formula  space group  system  theory  remark  Em (3D) [eV]  maximum saddle-point energy of the dopant-moving jumps, with the lowest dopant–vacancy pair as zero [eV]
TaC  Fm-3m  La migration by the vacancy mechanism, on Ta's site, paired with a vacancy of Ta  optB86b-vdW on r²SCAN geometries  not checked against measurements; activation energies built on it missed their lab check  4.96  2.99